Calculations on ZnInGaSe2STe (P1) with HSE06 (remark: doubtful: it includes the strain energy of another functional's geometry) yield a mixing energy relative to ZnInGaSe3Te and ZnInGaS3Te in the P1 structure of 1.929 meV/atom.